H-decorated V_Ga near the SiO2/polar-face GaN interface, 3.3 Å inside GaN from interface 1, SiO2/GaN on the (0001) Ga face / hybrid DFT (HSE06) (remark: one site in one model; not checked against measurements) / binding energy (positive if bound) relative to interstitial H 4.8 Å into the GaN (Fermi level at mid-gap of GaN) 3.62 eV / binding energy (positive if bound) relative to interstitial H 4.8 Å into the GaN (Fermi level at the CBM of GaN) 3.51 eV